DFT (PBEsol) predicts that gallium nitride (GaN) in R3̄m has a Hill shear modulus of 93.84 GPa, a VRH Young's modulus of 233.1 GPa, a C11 of 306.4 GPa, a C12 of 89.59 GPa and a C13 of 35.85 GPa. When GaN (hexagonal, P63mc) is measured, the shear modulus is 121 GPa (Voigt average of measured single-crystal stiffnesses) and the Young's modulus is 305 GPa (Voigt average of measured single-crystal stiffnesses).
DFT (PBEsol) predicts that CaCdAsI in Pmm2 has a Hill shear modulus of 3.82 GPa and a VRH Young's modulus of 10.90 GPa.
DFT (PBEsol) predicts that Li₂FeCoO₄ in C2/m has a Hill shear modulus of 67.04 GPa, a VRH Young's modulus of 171.7 GPa and a max. atomic spin moment ms of 3.629 Bohr magnetons.
MACE-MPA-0 (machine-learned potential) gives ScBiIn2O6 in P-3m1 a Hill shear modulus of 46.79 GPa, a VRH Young's modulus of 126.2 GPa, a C11 of 204.6 GPa, a C12 of 131.6 GPa, a C13 of 101.6 GPa and a C33 of 183.8 GPa.
DFT (PBEsol) predicts that wurtzite GaAs in P63mc (on the lattice of AlAs) has a Hill shear modulus of 41.97 GPa, a VRH Young's modulus of 103.7 GPa, a C11 of 127.8 GPa, a C12 of 42.03 GPa and a C13 of 25.56 GPa. Experimentally, unstrained GaAs (F-43m) has a Young's modulus of 118 GPa. Experimentally, unstrained GaAs (phase not stated) has a shear modulus of 46.6 GPa (isotropic average).
MACE-MPA-0 (machine-learned potential) predicts that TiNb2N3 in I4/mmm has a Hill shear modulus of 111.8 GPa, a VRH Young's modulus of 296.5 GPa, a C11 of 418.1 GPa, a C12 of 287.6 GPa, a C13 of 162.7 GPa and a C33 of 502.2 GPa.
PET-OMat-S (machine-learned potential) predicts that Hg₃ZnSSe₃ in R3m (at the lattice parameters of Cd₃ZnSSe₃) has a Hill shear modulus of 16.78 GPa, a VRH Young's modulus of 45.40 GPa, a C11 of 79.97 GPa, a C12 of 41.51 GPa, a C13 of 33.78 GPa and a C33 of 85.01 GPa.
PET-OMat-S (machine-learned potential) gives ordered W₀.₅Mo₀.₅N in P3m1 a Hill shear modulus of 64.60 GPa, a VRH Young's modulus of 180.0 GPa, a C11 of 342.5 GPa, a C12 of 228.5 GPa, a C13 of 205.6 GPa and a C33 of 624.0 GPa.